DFT results

| Compound | Symmetry | Case | Method | Result | experimental value |
|---|---|---|---|---|---|
| HfNbNi<sub>2</sub> | No. 123 | - | r2SCAN | volume 15 Å³/atom | - |
| MoSi2-type FeAl<sub>2</sub> | - | - | r2SCAN | volume 13 Å³/atom | - |
| Ca<sub>2</sub>Ga(CN<sub>2</sub>)<sub>2</sub>N | No. 8 | - | PET-MAD, harmonic, on a structure that the potential relaxed and DFT didn't | lowest optical phonon at Γ (negative if imaginary) by a learned potential 8 cm⁻¹; highest phonon at Γ without the LO shift by a learned potential 2095 cm⁻¹; lowest phonon among the waves that double the cell (negative if imaginary) by a learned potential 3 cm⁻¹; most imaginary phonon (negative, or 0 if there is none) by a learned potential 0 cm⁻¹; top of the phonon spectrum by a learned potential 2145 cm⁻¹; mean phonon frequency by a learned potential 501 cm⁻¹ | - |
| Al<sub>2</sub>MoO<sub>6</sub> | No. 162 | - | r2SCAN | density 4.89 g/cm³; energy above competing phases 83 meV/atom; cohesive energy 6.01 eV/atom | - |
| La2Fe3CoGe4 | C222 | (010) surface, no spin | PBEsol | surface energy 1.4 J/m2 | - |
| BaCo<sub>2</sub>Ge<sub>2</sub> | No. 139 | - | r2SCAN | shear modulus 36 GPa; Young's modulus 90 GPa | - |
| HfZr<sub>2</sub>Ta<sub>2</sub>Al<sub>2</sub>Si | No. 63 | - | r2SCAN | net magnetic moment 0.0 μB/atom | - |
| rhombohedral perovskite LaCoO<sub>3</sub> | - | - | r2SCAN+U | net magnetic moment 0.0 μB/atom | LaCoO3 (phase not stated): saturation moment per atom = 0.14 μB (film, 10 K, epitaxially strained on LSAT(111)) |